Compound, Space group, Case, Method, Remark, Ionisation energy [eV]
LiAlTe2, I-42d, "(110) surface, 15.7 Å film", LDA, -, 5.88
(010)-oriented BiPb2ScO6 surface, P2_1/c, 11.7 Å slab, N12, -, 5.72
AlSiTe, R-3m, "2D slab, 1-layer", HISS+SOC, -, 5.55
Rb2TeO2F4, I4/m, "(101) surface, 20.4 Å film", HISS+SOC, -, 8.36
(001)-oriented CuBaAs surface, P2_13, 16.5 Å slab, AM05, -, 2.50
(11-20)-oriented CuCs5Sb2 surface, R-3m, 6.3 Å slab, HSE, -, 1.72
sodium tetrahydroaluminate (NaAlH4), I4_1/a, "(101) surface, 9.0 Å slab", HSE, -, 6.42
ZnSn4MgO6, -, "neutral Mg on the Sn site (Mg_Sn) (site 3 of 4) in a sheet, 36 atoms/cell", HSE03, doubtful, 5.46
(11-20)-oriented Sn2Pb3Se5 surface, R-3m, 4.3 Å slab, GGA-PBEsol, -, 4.66
BiSbTe3, Pmn2_1, "2D slab, 1-layer", TM, -, 5.01
(001)-oriented MgCaGe surface, P4/nmm, 14.6 Å slab, BEEF-vdW, -, 2.43
ordered Cd0.5Zn0.5S, -, "(110)-oriented film, ~10 Å thick ({21-30} of the parent hexagonal lattice), outermost S replaced by O", GGA-PBEsol, -, 5.99
(110)-oriented NiK2O2 surface, I4/mmm, 8.3 Å slab, r²SCAN+rVV10, -, 4.34
MoSeTe, Imm2, "2D slab, 2L", LDA, -, 5.20
(100)-oriented Sn2BaO3 surface, Imma, 9.2 Å slab, HSE, -, 4.62
V2CdBr6, C2/m, "sheet, 1 layer", LDA, not the ground state, 4.51